{"formula": "Cd4OS3", "sg": "Pmn21", "case": "O vacancy", "xc": "DD-RSH-CAM", "remark": "further charges may be stable", "(2+/0) defect level above the top of the valence band [eV]": 1.41, "(2+/0) defect level below the bottom of the conduction band [eV]": 0.92}
{"formula": "alpha-quartz SiO2", "case": "missing O atom (VO)", "xc": "DD-RSH-CAM", "remark": "further charges may be stable", "(2+/0) defect level above the top of the valence band [eV]": 4.55, "(2+/0) defect level below the bottom of the conduction band [eV]": 6.39}
{"formula": "CdSe", "sg": "P63mc, #186", "case": "native Se interstitial (Se_i)", "xc": "r2SCAN+rVV10 with HSE06 band edges", "(2+/+) defect level above the top of the valence band [eV]": 0.22, "(2+/+) defect level below the bottom of the conduction band [eV]": 1.34, "(+/0) defect level above the top of the valence band [eV]": 0.35, "(+/0) defect level below the bottom of the conduction band [eV]": 1.20}
{"formula": "m-HfO2", "case": "W–Zr defect pair (WHf–ZrHf)", "xc": "HSE06 hybrid DFT", "(2+/+) defect level above the top of the valence band [eV]": 2.80, "(2+/+) defect level below the bottom of the conduction band [eV]": 2.89, "(+/0) defect level above the top of the valence band [eV]": 3.46, "(+/0) defect level below the bottom of the conduction band [eV]": 2.22, "(0/−) defect level above the top of the valence band [eV]": 5.21, "(0/−) defect level below the bottom of the conduction band [eV]": 0.48}
{"formula": "SrLaGaO4", "sg": "I4mm, #107", "case": "La-on-Sr antisite (LaSr)", "xc": "HSE06 hybrid DFT", "remark": "further charges may be stable", "(+/0) defect level above the top of the valence band [eV]": 4.77, "(+/0) defect level below the bottom of the conduction band [eV]": 0.01}
{"formula": "gittinsite (CaZrSi2O7)", "case": "P dopant on a Si site (PSi)", "xc": "r2SCAN with HSE06 band edges", "(+/0) defect level above the top of the valence band [eV]": 5.15, "(+/0) defect level below the bottom of the conduction band [eV]": 1.45, "(−/2−) defect level above the top of the valence band [eV]": 6.25, "(−/2−) defect level below the bottom of the conduction band [eV]": 0.34, "(2−/3−) defect level above the top of the valence band [eV]": 6.45, "(2−/3−) defect level below the bottom of the conduction band [eV]": 0.14}
{"formula": "hexagonal La2O3", "sg": "P-3m1", "case": "N on O's site next to interstitial H", "xc": "HSE06 hybrid DFT", "(0/2−) defect level above the top of the valence band [eV]": 4.11, "(0/2−) defect level below the bottom of the conduction band [eV]": 1.20}
{"formula": "α-quartz GeO2", "sg": "P3121", "case": "P on Ge's site", "xc": "PBE0", "remark": "the host may rearrange around P_Ge(-1)", "(+/−) defect level above the top of the valence band [eV]": 5.74}
{"formula": "Rb4Mg3H10", "sg": "Cmce, #64", "case": "Cu dopant on a Mg site (CuMg), at (0, 0.12, 0.84), Wyckoff 8f", "xc": "r2SCAN with HSE06 band edges", "remark": "further charges may be stable", "(3+/+) defect level above the top of the valence band [eV]": 0.68, "(3+/+) defect level below the bottom of the conduction band [eV]": 3.78, "(+/0) defect level above the top of the valence band [eV]": 2.35, "(+/0) defect level below the bottom of the conduction band [eV]": 2.11, "(0/−) defect level above the top of the valence band [eV]": 2.49, "(0/−) defect level below the bottom of the conduction band [eV]": 1.97}
{"formula": "monoclinic Ga2Se3", "case": "Mg dopant on a Ga site (MgGa), 4a (0, 0.09, 0)", "xc": "r2SCAN with HSE06 band edges", "remark": "further charges may be stable", "(0/−) defect level above the top of the valence band [eV]": 0.54, "(0/−) defect level below the bottom of the conduction band [eV]": 1.57}
{"formula": "β-Si3N4", "sg": "P63/m, #176", "case": "P–H defect pair (P_Si–H_i)", "xc": "r2SCAN meta-GGA", "remark": "some electrons of P_Si–H_i(-4) may be the host's own; P_Si–H_i(-4) may not be converged", "(2−/4−) defect level above the top of the valence band [eV]": 4.68}
{"formula": "Ga2GeO5", "sg": "Cmcm, #63", "case": "Si dopant on a Ga site (SiGa)", "xc": "HSE06 hybrid DFT", "(+/0) defect level above the top of the valence band [eV]": 4.53, "(+/0) defect level below the bottom of the conduction band [eV]": 0.02}
{"formula": "B3 ZnO", "case": "missing Zn atom (VZn)", "xc": "r2SCAN with HSE06 band edges", "(−/2−) defect level above the top of the valence band [eV]": 1.44, "(−/2−) defect level below the bottom of the conduction band [eV]": 0.97}
{"formula": "emplectite (BiCuS2)", "case": "native Cu interstitial (Cu_i)", "xc": "r2SCAN+rVV10 with HSE06 band edges", "(+/0) defect level above the top of the valence band [eV]": 1.28, "(+/0) defect level below the bottom of the conduction band [eV]": 0.01}
{"formula": "CaLaGa3S7", "sg": "P21, #4", "case": "F dopant on a S site (FS), 2a (0.19, 0.0, 0.11)", "xc": "r2SCAN with HSE06 band edges", "(+/−) defect level above the top of the valence band [eV]": 2.13, "(+/−) defect level below the bottom of the conduction band [eV]": 1.20}
{"formula": "ZnBe3Se4", "sg": "P-43m, #215", "case": "missing Se atom (VSe)", "xc": "r2SCAN with HSE06 band edges", "remark": "further charges may be stable", "(2+/0) defect level above the top of the valence band [eV]": 1.44, "(2+/0) defect level below the bottom of the conduction band [eV]": 2.12, "(0/−) defect level above the top of the valence band [eV]": 2.81, "(0/−) defect level below the bottom of the conduction band [eV]": 0.75, "(−/2−) defect level above the top of the valence band [eV]": 3.19, "(−/2−) defect level below the bottom of the conduction band [eV]": 0.36}